First-principles data

When LaPd6Zn [P4/mmm] is calculated with r²SCAN, the permittivity at 633 nm (ε1) is 2.0 and the permittivity at 633 nm (ε2) is 19.
When AgMn4S8 [F-43m] is calculated with r²SCAN, the permittivity at 633 nm (ε1) is 4.7 and the permittivity at 633 nm (ε2) is 10.
We ran r²SCAN on Sc2CrFe3 [P63/mmc] and found that its permittivity at 633 nm (ε1) is 0.07 and its permittivity at 633 nm (ε2) is 22.
When Y2Pd3Ag4 [C2/m] is calculated with r²SCAN, the permittivity at 633 nm (ε1) is 1.8 and the permittivity at 633 nm (ε2) is 11.
We ran r²SCAN on ThCr2Si2-type BaRu2As2 and found that its permittivity at 633 nm (ε1) is 2.5 and its permittivity at 633 nm (ε2) is 14.
When ScTi2SnN [P4/mmm] is calculated with r²SCAN, the permittivity at 633 nm (ε1) is 2.6 and the permittivity at 633 nm (ε2) is 19.
When RuRhIn2 [Fm-3m] is calculated with r²SCAN, the permittivity at 633 nm (ε1) is 3.3 and the permittivity at 633 nm (ε2) is 20.
When HfNiRhSn [F-43m] is calculated with r²SCAN, the permittivity at 633 nm (ε1) is 13 and the permittivity at 633 nm (ε2) is 15.
We ran r²SCAN on Ba2Ca3Pt2 [C2/m] and found that its permittivity at 633 nm (ε1) is -6.2 and its permittivity at 633 nm (ε2) is 12.
When Y6SeS5 [C2/m] is calculated with r²SCAN, the permittivity at 633 nm (ε1) is -7.9 and the permittivity at 633 nm (ε2) is 3.1.
We ran r²SCAN on ScRh3Zn2 [P-3m1] and found that its permittivity at 633 nm (ε1) is -3.1 and its permittivity at 633 nm (ε2) is 19.
When SrZnP2 [Pnma] is calculated with r²SCAN, the permittivity at 633 nm (ε1) is 11 and the permittivity at 633 nm (ε2) is 3.4.
When Sc4Sb3As [Cmmm] is calculated with r²SCAN, the permittivity at 633 nm (ε1) is 7.4 and the permittivity at 633 nm (ε2) is 14.
We ran r2SCAN+rVV10 on YGaTe2 [R-3m] and found that its permittivity at 633 nm (ε1) is 18 and its permittivity at 633 nm (ε2) is 2.7.
We ran r²SCAN on CeIr2B2 [Fddd] and found that its permittivity at 633 nm (ε1) is 7.0 and its permittivity at 633 nm (ε2) is 11.
When Sc2Ag3Sn3 [Pmmm] is calculated with r²SCAN, the permittivity at 633 nm (ε1) is -6.8 and the permittivity at 633 nm (ε2) is 25.